Computed values

Na₂TlAgF₆ (sodium thallium silver fluoride) [R3] by r²SCAN shifted to the HSE06 gap → refractive index at long wavelengths 1.57, electronic permittivity 2.48, refractive index at 589 nm 1.61, birefringence at long wavelengths 0.000, birefringence at 589 nm 0.003, onset of direct absorption at 1 per μm 3.01 eV
Sc-Mg-Ni compound Sc₁₁Mg₉Ni₄ [Cmmm] by r2SCAN → field gradient Vzz (Ni) 4.92 ×10²¹ V/m², field gradient's asymmetry (Ni) 0.88, quadrupole coupling size (Ni) 19.3 MHz, highest NQR line (Ni) 10.8 MHz
CsCl-type potassium bromide by r²SCAN+rVV10 → mean electron effective mass 0.34 electron masses [experimental value: KBr (phase not stated): electron mass 0.7 m_e (polaron mass, at 5 K or lower, cyclotron resonance)]
FeScF₆ (iron scandium fluoride) [R3̄] by HSE06 → calculated least direct gap 5.61 eV
Fr₂LiBr₃ (francium lithium bromide) [Cmcm] by r²SCAN+rVV10 shifted to the HSE06 gap → refractive index at long wavelengths 1.73, electronic permittivity 3.00, refractive index at 589 nm 1.76, birefringence at long wavelengths 0.009, birefringence at 589 nm 0.010, Abbe number 38
K₃YNp₂Te₆ (potassium yttrium neptunium telluride) [C2/m] by r²SCAN+rVV10 → calculated least direct gap 1.28 eV, calculated band gap with spin-orbit coupling 0.89 eV
Mg-Cu-Ga compound MgCu₅Ga₇ [Imm2] by r2SCAN → formation energy -0.08 eV per atom
Pd₆Sn₂As (palladium tin arsenide) [P6̄2m] by r2SCAN → electrons per atom (filled shells, As 4s) 1.6, band centre from the Fermi level (filled shells, As 4s) -12.43 eV, electrons per atom (filled shells, As 4p) 3.5, band centre from the Fermi level (filled shells, As 4p) -5.29 eV